BeCdGe2As4 (I-4) was studied in WC (remark: doubtful: it includes the strain energy of another functional's geometry), where its energy relative to the composition-weighted average of CdGeAs$_{2}$ and BeGeAs$_{2}$ in their I-42d forms equals 33.52 meV atom⁻¹.